Task: estimate the r2SCAN result for MgNi₆As₂P₂ [Amm2].
Answer: mean separation ⟨d⟩ between phosphorus and its 6 closest neighbors 2.304 Å

Task: estimate the HSE06 result for Sr₄P₂ClBr [P2/m].
Answer: mean separation ⟨d⟩ between phosphorus and its 6 closest neighbors 2.994 Å

Q: What does r2SCAN give for La₄BiAsPTe [P2/m]?
A: The mean separation ⟨d⟩ between phosphorus and its 6 closest neighbors is 3.048 Å.

Task: estimate the r2SCAN result for Pd8Bi3P [Cm].
Answer: mean separation ⟨d⟩ between phosphorus and its 6 closest neighbors 2.461 Å and mean separation ⟨d⟩ between bismuth and its 6 closest neighbors 2.797 Å

Q: What does r2SCAN give for Ti₂V₆C₄As₃P [Cm]?
A: The mean separation ⟨d⟩ between phosphorus and its 6 closest neighbors is 2.498 Å and the mean separation ⟨d⟩ between arsenic and its 6 closest neighbors is 2.530 Å.